First-principles data

scalar-relativistic r²SCAN run on O–V pair (neutral atoms, isolated), lowest electronic state found, head-on collision, by centre-of-mass energy (remark: not checked against measurements; r2SCAN's free V atom has a configuration that isn't the lowest in CCSD(T)) finished: classical turning point at 1 eV = 1.186 Å, classical turning point at 3 eV = 1.151 Å, classical turning point at 10 eV = 1.062 Å, classical turning point at 30 eV = 0.918 Å, classical turning point at 100 eV = 0.726 Å
ωB97M-V//ωB97X-D3(BJ) run on the gas-phase dissociative electron attachment e⁻ + MoCl5(NCO) → MoCl4(NCO) + Cl⁻ (remark: not checked against measurements; far from the other functionals) finished: thermochemical onset at 0 K = -2.57 eV
r²SCAN run on Mn at the Σ11 (113)[1-10] STGB in fcc Rh, 1.19 solute atoms per nm² (remark: this method missed its lab check) finished: lowest segregation energy E_seg,min with respect to the most stable solute site in bulk Rh (negative if bound) = -0.08 eV
r²SCAN run on amorphous In-Zn-O with In:Zn = 1:5, O atom (bonded to 2 In and 2 Zn; to 2 In and 3 Zn without the defect; 2.44 Å from the defect) at an O vacancy (charge +2; the missing O was bonded to 3 In; nearest metals In at 2.1 Å, In at 2.3 Å, In at 2.9 Å, Zn at 2.9 Å and Zn at 3.1 Å) (remark: not checked against measurements; a learned potential made the glass; includes a lasting rearrangement of the glass; without the cell's charged background, about 0.2 eV higher per unit of positive charge; with the core hole its sign may differ) finished: ΔEB(O 1s, initial state) with respect to the pristine-film O average = -0.09 eV, initial-state O 1s core-level shift (CLS) from the same atom's binding energy in the pristine structure = -0.08 eV
rev-vdW-DF2 run on a single Rh adatom on Si(111), with one F on each top Si atom (remark: the same calculation in r2SCAN+rVV10 missed its lab check on metal adatoms; it lies within the top layers, so is no ordinary adatom; an idealized termination) finished: adsorption energy relative to the free atom (negative = bound) = -5.063 eV
r²SCAN+rVV10//rev-vdW-DF2 run on surface decomposition of CH₃CHCH* to CH₂CHCH* + H* on the Si termination of CoSi₂(111) (remark: not checked against measurements) finished: reaction energy for separately adsorbed reactants and products = 0.07 eV
ωB97M-V/SMD//B3LYP-D4 with 12 explicit outer waters run on reaction [Ni(H₂O)₆]²⁺ + C₃H₂O₄²⁻ ⇌ [Ni(C₃H₂O₄)(H₂O)₄] + 2 H₂O in aqueous solution, ligand, in any protonation state: malonate (remark: this method missed its lab check; the method's mean absolute error on like measurements is 1.8 log units) finished: log stability constant (log₁₀ K) at 25 °C = 6.4, ΔrG⦵(25 °C) = -36.6 kJ mol⁻¹
r²SCAN+rVV10//rev-vdW-DF2 run on *RuH₂(PF₃) → *RuH(PF₃) + *H over Ru(0001) (remark: this method puts whole depositions too far uphill; a bond is so stretched that an adsorbate may be little more than its pieces; a ligand is bound by another atom than usual) finished: reaction energy for separately adsorbed reactants and products = -0.68 eV
r²SCAN+rVV10 run on amorphous Si₂₈B₆P₄O₇₅ (BPSG, 3 B : 2 P : 14 Si), one Ar atom, at one cell's lowest site, centred 2.93 Å from the nearest atom of the undisturbed glass, closest contact Ar to O 3.09 Å, at rest (remark: the glass is a bond-switching model) finished: guest harm. vib. freq. (highest, glass fixed) = 90 cm-1, 2nd highest harmonic vibrational wavenumber of the guest in the rigid glass = 80 cm-1, 3rd highest harmonic normal-mode frequency of the gas species with the glass network fixed = 50 cm-1
HSE06 run on wurtzite AlN with B on 25% of the cation sites, with the dopants filling whole columns along c, stress-free, Al36B12N48 cell (remark: the same calculation in r2SCAN+rVV10 missed its lab check) finished: high-frequency dielectric constant perpendicular to the c axis = 4.31, high-frequency dielectric constant parallel to the c axis = 4.47
ωB97X-D3(BJ) run on gaseous FeF2⁻, quartet, anion of: iron difluoride finished: iron–fluorine distance (centre to ligand) = 1.821 Å, F–Fe–F valence angle = 180 °
r²SCAN-D4/SMD//B3LYP-D4 run on aqueous hydrolysis of the Si-N bond of SiF₃-N(SiH₃)₂ (Si3N4 cluster model) assisted by ethylenediamine (EDA), 3 further explicit waters, etchant at 1 mol/L, associative path (remark: this method missed its lab check; the change with temperature is unreliable; ωB97M-V's Si-N barriers are far below those from measured etch rates) finished: log10 of the Eyring rate constant per bond (s⁻¹) at 80 °C and 1 M etchant = 7.0
RPBE run on Pd₂Si (dipalladium silicide) in P-62m, Pd–Si vacancy pair (remark: the same calculation in r2SCAN missed its lab check on diffusion in compounds; may depend on the cell's size; the crystal distorts easily, so it may depend on the cell) finished: defect formation energy (effective), E_f^eff, for the on-stoichiometry crystal at 300 °C = 2.01 eV
PBEsol + a Boltzmann size-effect model run on TiRe in Pm-3m, averaged over orientations, single crystal with fully diffuse surfaces (remark: not checked against measurements; its bulk resistivity comes from a calculation that missed its lab check) finished: 295 K resistivity of a 5 nm-thick film = 11.1 μΩ cm, 295 K resistivity of a 10 nm-thick film = 8.35 μΩ cm, 295 K resistivity of a 20 nm-thick film = 6.82 μΩ cm, 295 K resistivity of a 50 nm-thick film = 5.88 μΩ cm
PBEsol run on Ge(100)-(2×1)-H phase with all dimers doubly occupied as H–Ge–Ge–H, band of the antisymmetric deformation of CH3 bonded to C (mixed with the scissor of CH2 bonded to C and N; 5 modes per cell) at the reacting site after the step Ge-H* + Hf(NEtMe)4 → Ge-Hf(NEtMe)3* + HNEtMe, 1.3 nm² cell (remark: not checked against measurements; the product may have lower forms; rough, from few k-points) finished: infrared band strength per cell, summed over the two in-plane axes = 27 km/mol
r²SCAN+rVV10 run on non-centrosymmetric orthorhombic ZrO₂ (Pca2_1) with a cation-site La fraction of 12.5%, a compensating O-site vacancy fraction of 3.12% and the dopants filling neighbouring cation sheets one at a time perpendicular to the a direction, stress-free, Zr28La4O62 cell (remark: not checked against measurements; a more distorted form of the stress-free polar phase is lower) finished: average high-frequency dielectric constant ε∞ = 4.96